Q: What does r²SCAN give for tetragonal NaAlSe2 (I-42d)?
A: The calculated maximum bandgap in the neighbourhood of the Fermi energy is 3.355 eV and the calculated occupied-unoccupied gap is 3.355 eV.

Q: What does r²SCAN+D3(BJ) give for the (100) surface of Y4SiAs2Se (I-4m2) (5.7 Å film) (remark: doubtful: it includes the strain energy of another functional's geometry)?
A: The surface formation energy is 0.89 J/m^2.

Task: estimate the BEEF-vdW result for Zn-site Ga (site 1 of 3) in monoclinic Hg2Zn3Se5 (Cm) (1 in every 9 substituted) (remark: doubtful).
Answer: energy of substitution 0.74 eV

Q: What does r²SCAN give for neutral antisite Ir on the Y sublattice (next to 2 Fe, 10 Ga, 3 Ir and 2 Y) in orthorhombic Y2FeIrGa4 (Amm2) (32-atom supercell) (remark: not the ground state)?
A: The average outward displacement of the defect's nearest neighbors is -0.075 Å and the largest host-atom relaxation distance is 0.373 Å.